ThCr2Si2-type As$_2$BaPd$_2$, under 4.5 GPa pressure | GGA-PBEsol | density of electronic states g(E) within roughly 0.2 eV on either side of the Fermi level: 0.412 states/eV per atom
tetragonal Co$_4$Ga$_3$Ta (space group I4/mmm, #139) | WC | density of electronic states g(E) within roughly 0.2 eV on either side of the Fermi level: 0.380 states/eV per atom | spin polarization ratio near the Fermi energy: 41.01 % | maximum atom-resolved spin moment: 0.593 Bohr magnetons
RbAuF4 (space group P4/mmm), on the lattice of CsAuF4 | HSE03 | density of electronic states g(E) within roughly 0.2 eV on either side of the Fermi level: 0.103 states/eV per atom
tetragonal Al$_4$Ni$_3$Rh (space group P4/mmm, #123) | rSCAN | density of electronic states g(E) within roughly 0.2 eV on either side of the Fermi level: 0.492 states/eV per atom